First-principles data

r²SCAN+rVV10 gives a single Rh adatom on monolayer MoS2 a dTS(ad–S), shortest, lowest-barrier hop of 2.22 angstrom, a zTS − z_top(clean) for the lowest-barrier hop of 1.40 angstrom, an atoms-in-molecules (AIM) charge at the saddle point of the minimum-barrier hop of 0.32 e and an adatom spin moment magnitude (Hirshfeld) at the lowest-barrier hopping saddle point of 0.85 Bohr magnetons.